{"formula": "CsPt6Te2", "sg": "Fmmm", "xc": "r²SCAN+rVV10", "ΔH_f [eV/atom]": -0.28}
{"formula": "triclinic Cr₄MnO₁₄Rb₃Sb₂", "sg": "P-1", "xc": "r2SCAN", "K_0 [GPa]": 70}
{"formula": "monoclinic C₄Hf₃Sc", "sg": "P2₁/m", "xc": "r2SCAN", "calculated density [g/cm^3]": 10.14, "energy relative to competing phases [meV per atom]": 15, "energy of cohesion [eV/atom]": 7.65, "DOS at the Fermi level [per eV per atom]": 0.19}
{"formula": "tetragonal AlCu₂GaS₄ (101)", "sg": "I-4", "xc": "r2SCAN", "surface energy [J m-2]": 0.57}
{"formula": "Mg2HfSn2Se8", "sg": "C2/m", "case": "(001) surface", "xc": "r²SCAN+rVV10", "remark": "may be polar", "surface energy [J m-2]": 0.54}
{"formula": "tetragonal CuKSe₂", "sg": "P4/mbm", "case": "V_Cu× center, Cu-rich", "xc": "r2SCAN", "defect formation energy [eV]": 0.89}
{"formula": "tetragonal NNbS", "sg": "I4/m", "xc": "a learned potential, on a structure that the potential relaxed and DFT didn't", "V_MLIP (MLIP-relaxed geometry, not DFT-relaxed) [Å³/atom]": 16.44, "E_f (MLIP energy and geometry, not DFT-relaxed) [eV/atom]": -0.852, "MLIP energy above competing phases (MLIP-relaxed structure, no DFT relaxation) [meV per atom]": 194}
{"formula": "K24Bi7AuCl48", "sg": "P-1", "xc": "HSEsol", "calculated energy gap [eV]": 2.00}
{"formula": "Ba2WRe2O12", "sg": "C2/c", "xc": "r2SCAN", "net magnetic moment μ [μ_B/atom]": 0.00}
{"formula": "Nb2AuC", "sg": "Cmcm", "case": "(010) surface", "xc": "r2SCAN", "remark": "on (010), O next to Nb, H to Au and Nb", "r²SCAN barrier height ΔE‡ for dissociating adsorbed H₂O [eV]": 0.51, "r2SCAN H₂O(g) dissociative chemisorption barrier [eV]": 0.05, "r2SCAN energy of H₂O fragments coadsorbed on neighboring sites [eV]": -1.29, "H₂O dissociation TS energy (r2SCAN) [eV]": 0.05}
{"formula": "tetragonal Cu₃Ga₄Se₈ (001)", "sg": "I-4m2", "xc": "r2SCAN", "remark": "on the first side of (001), O next to Cu, H to Se", "r²SCAN barrier height ΔE‡ for dissociating adsorbed H₂O [eV]": 1.33, "r2SCAN H₂O(g) dissociative chemisorption barrier [eV]": 0.76, "r2SCAN energy of H₂O fragments coadsorbed on neighboring sites [eV]": 0.59, "H₂O dissociation TS energy (r2SCAN) [eV]": 0.76}
{"formula": "orthorhombic B₄Nd₂Ru₅", "sg": "Fmmm", "xc": "r2SCAN", "calculated density [g/cm^3]": 8.97, "energy relative to competing phases [meV per atom]": 32, "DOS at the Fermi level [per eV per atom]": 0.60}
{"formula": "orthorhombic AlCa₂Zn", "sg": "Pmc2₁", "xc": "r2SCAN", "net magnetic moment μ [μ_B/atom]": 0.00}
{"formula": "Cd4ZnO5", "sg": "R3m", "xc": "r2SCAN", "K_0 [GPa]": 111}
{"formula": "tetragonal I₉In₄Na₅", "sg": "I4/mmm", "case": "Hᵢ center", "xc": "the study of a defect (r²SCAN+rVV10, against HSE06's band edges)", "defect formation energy (DFE) with E_F at the center of the band gap, under defect-favoring growth conditions [eV]": 1.23}
{"formula": "tetragonal LaMnSb₂", "sg": "P4/nmm", "xc": "r2SCAN", "remark": "the magnetic order is undecided", "net magnetic moment μ [μ_B/atom]": 0.00}